DFT results

rVV10 run on SbSe₂ (P3̄m1), 2D sheet, 3-layer-thick film finished: density of states within about 0.2 eV of the Fermi level = 0.673 states/eV per atom
r²SCAN run on SrYGa4 (I-4m2) finished: lattice constant a = 4.268 Å, lattice constant c = 15.00 Å, density = 5.536 g/cm³, mean distance to the nearest neighbour = 2.719 Å, shortest distance between two atoms = 2.418 Å
OFR2 run on Sr₂Pt₄NiSi₃ (P4̄m2), v_Si[0] (5-fold site), calculated in a cell of 30 atoms finished: density of states within about 0.4 eV of the Fermi level = 0.651 states/eV per atom
rVV10 run on TaWO4 (Cm) finished: volume = 12.2 Å³ per atom